According to r2SCAN+rVV10, a (40-1)-oriented surface of Te6TiZr2 in C2/m (Te termination above Te, Zr, Te and Zr) has an E_vac − EF of 5.3 eV.
According to r2SCAN, a (010)-oriented surface of As2CrNi in Pnnm (2 As termination above Cr2Ni) has an E_vac − EF of 4.9 eV.
According to r2SCAN, the (013) surface of CoNiSi in Pnma (ending in CoNiSi over CoNiSi) has an E_vac − EF of 5.0 eV.
At the r2SCAN level, a (001)-oriented surface of BaC8 in Fddd (half a layer of Ba termination above 8 C) shows an E_vac − EF of 2.4 eV.